DFT-PBEsol run on trigonal ordered Sc₀.₅In₀.₅N in P3̄m1 finished: conduction-band effective mass = 0.36 m_0
DFT-r2SCAN run on CaMg2Bi2 in P-3m1 (remark: doubtful) finished: conduction-band effective mass = 0.30 m_0
DFT (LDA) run on monoclinic beryllium cadmium oxide (Be₅CdO₆) in Cm finished: conduction-band effective mass = 0.59 m_0
DFT-PBEsol run on tetragonal ordered Ge₀.₅Si₀.₅S₂ in I4̄, biaxial ε_∥ = -1%, (001) plane finished: conduction-band effective mass = 0.73 m_0
DFT-PBE run on monoclinic thallium sodium silver selenide (Tl₂Na₃Ag₃Se₄) in Cm, fixed K₂Na₃Ag₃Se₄ cell (remark: doubtful) finished: conduction-band effective mass = 0.58 m_0
SCAN run on wurtzite boron phosphide, biaxial ε_∥ = +0.5%, (0001) plane finished: conduction-band effective mass = 0.34 m_0; vs experiment: unstrained BP (zincblende, F-43m): electron mass = 0.67 m_e (300 K)
PBEsol+D3(BJ) run on K4SnS4 in P-43m finished: conduction-band effective mass = 0.45 m_0
TASK run on GaAlO3 in R3m, -1.6% biaxial strain in the (11-20) plane finished: conduction-band effective mass = 0.35 m_0
GLLB-SC run on cubic Ti₄PdPt₃Sn₄ intermetallic in P4̄3m finished: conduction-band effective mass = 1.04 m_0
DFT (LDA) run on GeSe2 in Ibam, on the lattice of SiSe2 finished: conduction-band effective mass = 0.45 m_0
DFT-PBE run on tetragonal ordered GaP₀.₆As₀.₄ in I4̄m2 finished: conduction-band effective mass = 0.06 m_0
PBE+D3(BJ) run on orthorhombic ordered In₀.₇₅Ga₀.₂₅P in Pmm2 finished: conduction-band effective mass = 0.07 m_0
mBJ run on orthorhombic tantala in Pmmn finished: conduction-band effective mass = 0.56 m_0
DFT-r2SCAN run on GaAl2B2As5 in Imm2, -3% uniaxial strain along [100] finished: conduction-band effective mass = 0.36 m_0
DFT-PBEsol run on KH2PO3Te in Cm, +1.2% uniaxial strain along [010] finished: conduction-band effective mass = 0.59 m_0
DFT-r2SCAN run on monoclinic ordered Ge₀.₅Si₀.₅O₂ in P2₁/c, +2.25% [001] uniaxial strain finished: conduction-band effective mass = 0.37 m_0
DFT-PBEsol run on HfSnO4 in P21212 finished: conduction-band effective mass = 0.37 m_0
RPBE+D3 run on trigonal ordered In₀.₅Al₀.₅N in P3m1, biaxial ε_∥ = +0.5%, (0001) plane finished: conduction-band effective mass = 0.16 m_0
DFT-PBE run on rhombohedral AuAlAsBr in R3m finished: conduction-band effective mass = 0.16 m_0
revTPSS run on trigonal magnesium zinc oxide (Mg₂ZnO₃) in P3̄m1 finished: conduction-band effective mass = 0.29 m_0
DFT-PBE run on orthorhombic barium strontium titanium oxide (Ba₂SrTi₃O₉) in Cmmm, -0.75% [001] uniaxial strain finished: conduction-band effective mass = 0.60 m_0
DFT-PBEsol run on o-hafnia in Pca2₁ finished: conduction-band effective mass = 1.83 m_0
DFT-PBEsol run on trigonal strontium zirconium tin oxide (Sr₃ZrSn₂O₉) in P3̄m1 finished: conduction-band effective mass = 0.31 m_0
DFT-r2SCAN run on tetragonal Pb₃Tl₂O₅F₂ in I4/mmm finished: conduction-band effective mass = 0.32 m_0
DFT-PBEsol run on GeSi3O8 in C2/m, at 4 GPa finished: conduction-band effective mass = 0.46 m_0
vdW-DF-C09 run on CdCl2-type NiCl2 in R-3m (remark: doubtful) finished: conduction-band effective mass = 1.53 m_0
PBE+D3 run on rhombohedral ordered Ga₀.₅Al₁.₅O₃ in R3, biaxial ε_∥ = +1.2%, (0001) plane finished: conduction-band effective mass = 0.36 m_0
DFT-PBEsol run on platinum zirconium sulfide (PtZrS₄), free-standing 2D crystal, fixed HfZrS₄ cell finished: conduction-band effective mass = 0.50 m_0
revPBE run on tetragonal yttrium scandium aluminum nitride (YSc₂AlN₄) in I4/mmm finished: conduction-band effective mass = 0.27 m_0
DFT-PBEsol run on tetragonal sodium aluminum telluride (NaAlTe₂) in I4/mcm, +4.5% strain along the [100] axis, no transverse cell relaxation finished: conduction-band effective mass = 0.29 m_0
DFT-PBEsol run on orthorhombic cadmium zinc tin oxide (CdZnSnO₄) in Pmma, +3% [001] uniaxial strain finished: conduction-band effective mass = 0.14 m_0
DFT-PBE run on monoclinic ordered Sn₀.₂₅Ge₀.₂₅Si₀.₅O₂ in Pm, at a pressure of 2.5 GPa finished: conduction-band effective mass = 0.32 m_0